DFT results

amorphous Na2Si2O5, one H2 molecule, at one cell's lowest site, centred 2.83 Å from the nearest atom of the undisturbed glass, closest contact H to O 2.53 Å
functional: r2SCAN on r2SCAN+rVV10 geometries
remark: not checked against measurements; a learned potential made the glass
solution energy (from the free gas, negative if bound): -0.08 eV